{"compound": "Ga vacancy near the SiO2 interface on both polar faces of Al0.25Ga0.75N", "system": "1.2 Å deep in Al0.25Ga0.75N from interface 2, the N-polar (000-1) face of Al0.25Ga0.75N in contact with SiO2, 4-fold N coordinated", "method": "TASK", "remark": "one site in one model; the defect moves or rebonds away from this site; includes a wider rearrangement of the stack; not converged with the cell's size; the same calculation in HSE06 missed its lab check", "(+3/+2) charge transition level above the VBM of Al0.25Ga0.75N [eV]": 0.81, "(+1/-2) charge transition level above the VBM of Al0.25Ga0.75N [eV]": 1.37}
{"compound": "V_Al near the Si3N4/Al0.25Ga0.75N interface on the polar faces of Al0.25Ga0.75N", "system": "interface 1 (Si3N4 against metal-polar (0001) Al0.25Ga0.75N), 5.8 Å into Al0.25Ga0.75N, bonded to 4 N", "method": "HSE06", "remark": "one site in one model; a metastable level; a broken-symmetry spin state; this method missed its lab check", "(+1/0) charge transition level above the VBM of Al0.25Ga0.75N [eV]": 0.86, "Ec − E(+1/0), Al0.25Ga0.75N [eV]": 2.87, "+1/0 trap level above the valence band edge of amorphous Si3N4 [eV]": 0.03, "thermodynamic transition level (+1/0), energy below the conduction band minimum of amorphous Si3N4 [eV]": 4.42}